Computed values

β-Si3N4(0001) with NH2 and NH coverages of 6.0 and 6.0 nm⁻², etch step (*N)2(*NH)Si(OH) + HCOOH(g) → (*N)(*NH)Si(OCHO)(OH) + *NH (HCOOH breaking the Si-N back bond (to *N)), 1.50 nm² surface cell / r²SCAN+rVV10 (remark: this method missed its lab check on barriers; a higher saddle may lie on the way) / reaction barrier measured from the adsorbed initial state 1.83 eV / transition state energy E_TS referenced to the free reactants 1.08 eV / backward barrier from a reaction intermediate 0.15 eV / effective barrier (largest energy rise from an earlier to a later state along the pathway) 1.83 eV
2H-MoSe2 (P63/mmc) with Ta on 3.12% of the Mo sites (5.0×10²⁰ cm⁻³), bulk layered crystal, periodic array of neutral dopants, at the undoped r2SCAN+rVV10 lattice, no spin-orbit coupling / r²SCAN on r²SCAN+rVV10 geometries (remark: the same calculation in HSE06 missed its lab check) / theoretical ΔE_g on doping (host-like band edges) -0.025 eV
H-terminated Si(111) (one H per top-layer Si atom), N atom (in N2, which has no bond to the surface; bonded to N; one of 2 alike) of reacted N2O (split into N2 (with no bond to the surface) and O (on Si)), adsorbed at a surface density of 0.87 × 10¹⁴ per cm² / HSE06 ΔSCF on r²SCAN+rVV10 geometries (remark: other products may be lower; less sure, as electrons probably drifted into a level that the hole pulls down; a charge-transfer final state, so the main line may lie higher) / binding energy E_b of the nitrogen 1s level with respect to the vacuum level of the surface without adsorbates (calibrated to one measured line) 406.68 eV
4H-SiC, phosphorus-on-carbon substitution, 4H polytype, charge +1, on the C site with 4 Si at 1.89 Å, atom: P with 4 Si at 2.14 to 2.15 Å, part of the defect / PBEsol ΔSCF on r²SCAN geometries (remark: such values missed their lab check, which had only other elements) / P 2p XPS chemical shift vs. P on the Si site (q = +1) -2.84 eV
BH3 adsorbate on a clean TiO2(101) substrate (anatase phase), adsorbed without dissociation, 0.86/nm² / r²SCAN+rVV10 (remark: not checked against measurements) / adsorption energy relative to ½ B2H6 -0.50 eV
the gas-phase dissociation Pt(C2H4)(CO)2 → Pt(CO)2 + C2H4 / ωB97M-V//ωB97X-D3(BJ) (remark: not checked against measurements) / BDE at 0 K 1.13 eV
a-InGaZnO4, In atom (bonded to 4 O; 3.01 Å from the defect) at an O vacancy (charge +2; the missing O was bonded to 2 In and 1 Zn; nearest metals In at 2.2 Å, Ga at 2.4 Å, Zn at 2.7 Å, Ga at 3.0 Å and In at 3.0 Å) / LAK on r²SCAN geometries (remark: such values missed their lab check, which had only other elements; a learned potential made the glass) / C_Q (e²qQ/h) of ¹¹⁵In 415 MHz
clean C54 TiSi2(001) surface, surface Ti atom (bonded to 8 Si, and to Cl of the adsorbate; 0.1 Å above the adsorbate-free surface's top heavy atom) beside intact adsorbed AlMe2Cl, adsorbed at a surface density of 0.64 × 10¹⁴ per cm² / RPBE ΔSCF on r²SCAN+rVV10 geometries (remark: its lab check passed, but had no case like this; the thin slab distorts; the surface is metastable, as it has a lower form; its calibration, in a metal, may not carry over; at best metastable, as a reacted form is lower) / Ti 2p3/2 core-level binding energy (CLBE, Fermi-level reference, aligned to one measured peak) 454.07 eV
α-quartz SiO2 in P3221, Fe on Si's site, net spin 5 μB at charge -1 and 4 μB at charge -2 / HSE06 / double acceptor level (-/2-) above E_v 7.04 eV / double acceptor level (-/2-) below E_c 0.79 eV
reaction MoCp(CO)2(NO)* → Mo(cyclo[CCHCHCHCH])(CO)2(NO)* + H* on Mo(110) precovered with 4.6 H per nm², surface cell area 1.75 nm² / rev-vdW-DF2 (remark: this method missed its lab check on clean surfaces' barriers; the barrier may be too high, as the path starts above the reactants' lowest state) / barrier height from the adsorbed reactant to the transition state 1.54 eV / transition-state energy referenced to the vapor-phase reactant -4.54 eV / TS energy shift, covered minus clean surface, gas-referenced -0.41 eV
(2×2)-O/Ru(0001) (0.25 ML, hcp hollow), C atom (bonded to H and 2 C; one of 3 alike) of intact adsorbed pyridine, adsorbed at a surface density of 0.99 × 10¹⁴ per cm² / r²SCAN on r²SCAN+rVV10 geometries / initial-state Bader charge of C (no core hole) 0.11 e / final-state Bader charge of C, including the core-hole charge -1.27 e / adsorbate's uptake of Bader electrons in response to core ionisation (overstates the charge transfer) 0.74 / spread of initial-state C 1s binding-energy shifts over like sites (maximum minus minimum) 0.29 eV
gas-phase dissociative ionization e⁻ + Co(tmeda) → Co + tmeda⁺ + 2 e⁻, tmeda: tetramethylethylenediamine / ωB97M-V//ωB97X-D3(BJ) (remark: not checked against measurements; far from the other functionals; a ground state's spin is unsure) / minimum energy thermochemically required for the reaction at 0 K 8.27 eV
the aqueous cleavage of the Si-N bond of Si(OH)3-NHSiH3 (a cluster model of silicon nitride) by OH⁻, 3 further explicit waters, etchant at 1 mol/L, associative path / DLPNO-CCSD(T)/CBS//B3LYP-D4 plus ωB97M-V/SMD solvation (remark: this method missed its lab check) / Gibbs free energy change from the separated reactants to the product complex at 25 °C -35.2 kJ/mol
amorphous Al2O3 with 7.2 OH per nm², reaction O-H* + MoCl5 → O-MoCl4* + HCl at a full inhibitor layer of pivalic acid (bound by tBuCOOH + OH* → C5H9O2* + H2O; 3.6 per nm²), 1.11 nm² cell, gas at 10 Pa / transition-state theory on rev-vdW-DF2//r²SCAN+rVV10 (remark: not checked against measurements; from a constrained structure, not a true saddle; one patch of a glass that a learned potential made; the final products' energy is unknown; the slab has a lower form; with estimated vibrations) / log10 of the site-normalised net rate (s⁻¹) at 250 °C, parallel reactions not considered -43.8 / log10 of the site-normalised net rate (s⁻¹) at 400 °C, parallel reactions not considered -34.6 / log10 of the site-normalised net rate (s⁻¹) at 550 °C, parallel reactions not considered -28.7
hydrogenated amorphous silicon nitride (SiN:H) with 20% H (modelled as Si44N62H26), reaction Si-H + NH3 → Si-NH2 + H2 of one molecule with one Si-H bond, at one 1.49 Å bond picked for a low product, with the attacked Si bonded to 1 H and 3 N, and the leaving H to 1 Si / transition-state theory on r²SCAN+rVV10 (remark: not checked against measurements; the glass is a bond-switching model; no tunnelling or back reaction) / lg A at 900 °C (prefactor A in s⁻¹, incl. ZPVE contribution) 11.1
HfN in Fm-3m, molybdenum-on-hafnium substitution / r²SCAN (remark: not checked against measurements) / Mo impurity formation energy, referenced to bulk Mo and bulk Hf 2.71 eV
clean (-111) face of HfO2 in the monoclinic phase, O atom (in C5H7O2; bonded to C, and to Hf of the surface; one of 2 alike) of reacted acetylacetone (enol) (split into C5H7O2 (on Hf) and H (on O)), adsorbed at a surface density of 0.76 × 10¹⁴ per cm² / r²SCAN+rVV10 (remark: other products may be lower) / interatomic distance between bonded O and C atoms 1.28 Å / distance from adsorbate O to the bonded surface Hf atom 2.12 Å / z coordinate relative to the highest non-hydrogen atom of the slab without adsorbate 1.0 Å
clean RuAl(110) slab, Ru atom (in O3Ru; bonded to 3 O, and to 2 Ru of the surface) of reacted RuO4 (split into O2Ru (on Al and Ru) and 2 × O (on Al and Ru)), adsorbed at a surface density of 1.00 × 10¹⁴ per cm² / PBEsol ΔSCF on r²SCAN+rVV10 geometries (remark: not checked against measurements; other products may be lower; less sure for a transition metal in a compound) / E_B(Ru 3d5/2) + Φ(adsorbate-free surface) − E_B(Ru 3d5/2 of Ru bonded to 4 O in gas-phase RuO4) -9.27 eV
the gas-phase dissociative electron attachment e⁻ + AlCl(NMe2) → Al(NMe2) + Cl⁻ / B2GP-PLYP-D3(BJ)//ωB97X-D3(BJ) (remark: not checked against measurements) / minimum energy thermochemically required for the reaction at 0 K -0.18 eV
PF3(ads) on Rh(111), surface cell area 1.01 nm² / rev-vdW-DF2 / work function at a coverage of 1.0 per nm² 5.52 eV / mean Bader partial charge summed over each adsorbate, at 1.0 adsorbates per square nanometer 0.08 e / work function at a coverage of 2.0 per nm² 5.57 eV / mean Bader partial charge summed over each adsorbate, at 2.0 adsorbates per square nanometer 0.08 e / work function at a coverage of 3.0 per nm² 5.61 eV / mean Bader partial charge summed over each adsorbate, at 3.0 adsorbates per square nanometer 0.09 e
the reaction CH2N* → HCN* + H* on Ni/Si-terminated NiSi(010) (axes b < a < c) / harmonic transition-state theory on optB88-vdW//rev-vdW-DF2 (remark: the same calculation in rev-vdW-DF2 missed its lab check on barriers) / log10 of the forward rate coefficient in s⁻¹ at 200 °C 3.5 / log10 of the forward rate coefficient in s⁻¹ at 300 °C 5.3 / log10 of the forward rate coefficient in s⁻¹ at 400 °C 6.5 / 300 °C reverse rate constant per site at unit coverages, log10(k/s⁻¹) 4.4
Ti-site-substituted SrTiO3 in the perovskite structure (1 Hf per 4 f.u.), coherently strained (110) film, biaxial ε_∥ = 0%, P1 symmetry, referred to pseudocubic axes with b ≥ a / PBEsol on r²SCAN+rVV10 geometries (remark: not checked against measurements; for one orientation of the dopants) / mean Sr Born charge Z* parallel to a 2.51 e / average Born effective charge of Sr along the b axis 2.53 e / mean cc component of the Born effective charge tensor of Sr 2.58 e / mean Hf Born charge Z* parallel to a 6.39 e / average Born effective charge of Hf along the b axis 6.39 e / mean cc component of the Born effective charge tensor of Hf 6.51 e
freestanding Hf0.5Zr0.5O2 membrane with (010) faces and 6 cation layers, derived from the monoclinic P21/c polymorph, Hf and Zr planes interleaved one by one, +3% applied biaxial strain, both faces bare / one-shot HSE06 on r²SCAN+rVV10 orbitals and geometries (remark: not checked against measurements; the k-mesh can miss a band edge) / ionisation potential referenced to the higher of the two faces' vacuum levels 8.67 eV / ionization potential (IP) at the face with the lower vacuum level 8.60 eV / electron affinity of the surface with the higher vacuum level 3.42 eV / electron affinity of the surface with the lower vacuum level 3.35 eV / theoretical band-gap energy (counting any surface states) 5.25 eV
sinoite (Si2ON2), phosphorus-on-oxygen substitution / DD-RSH-CAM (remark: this method missed its lab check on levels) / zero-phonon line energy E_ZPL for capture of an electron by the defect with charge 0 4.07 eV / relaxation energy E_rel (electron capture, initial charge 0) 0.95 eV / mean phonon energy ħω for electron capture at q = 0 75 meV / lower limit of the Huang-Rhys parameter for electron capture at q = 0 12.6 / classical barrier for nonradiative electron capture in the 0 charge state 2.56 eV / luminescence peak if a centre of charge 0 captures an electron radiatively 3.12 eV